Formula, Space group, Theory, Result
GaAu2Ti3, P4/mmm, r²SCAN, imaginary dielectric function ε2 (interband only) at 0.5 eV 52; imaginary dielectric function ε2 (interband only) at 0.75 eV 41; imaginary dielectric function ε2 (interband only) at 1 eV 27; imaginary dielectric function ε2 (interband only) at 1.25 eV 23; imaginary dielectric function ε2 (interband only) at 1.5 eV 20; imaginary dielectric function ε2 (interband only) at 2 eV 16
CoFe2Si, Pmmm, r²SCAN, imaginary dielectric function ε2 (interband only) at 0.5 eV 46; imaginary dielectric function ε2 (interband only) at 0.75 eV 43; imaginary dielectric function ε2 (interband only) at 1 eV 32; imaginary dielectric function ε2 (interband only) at 1.25 eV 25; imaginary dielectric function ε2 (interband only) at 1.5 eV 25; imaginary dielectric function ε2 (interband only) at 2 eV 22
C40 tantalum disilicide, P6422, r²SCAN, imaginary dielectric function ε2 (interband only) at 0.5 eV 43; imaginary dielectric function ε2 (interband only) at 0.75 eV 12; imaginary dielectric function ε2 (interband only) at 1 eV 8.5; imaginary dielectric function ε2 (interband only) at 1.25 eV 13; imaginary dielectric function ε2 (interband only) at 1.5 eV 19; imaginary dielectric function ε2 (interband only) at 2 eV 15
La3FeBi, R3m, r²SCAN+rVV10, imaginary dielectric function ε2 (interband only) at 3 eV 21; imaginary dielectric function ε2 (interband only) at 5 eV 8.5